Computed values

Nb3B4H4 (Cmmm) (nonmagnetic calculation) was studied in r2SCAN meta-GGA, where its bulk modulus equals 75 GPa.